{"formula": "HfCrO₅", "sg": "Pm, monoclinic", "xc": "MACE-MPA-0 (machine-learned potential)", "remark": "doubtful: it relaxed to a cell whose proportions differ from the given one's by over 8%", "lowest optical phonon frequency at Γ (imaginary shown as negative) [cm⁻¹]": -322.8}
{"formula": "PbZnSeTe", "sg": "R3m, rhombohedral", "xc": "DFT (r2SCAN)", "remark": "doubtful: it includes the strain energy of another functional's geometry", "heat of formation [eV per atom]": -0.4}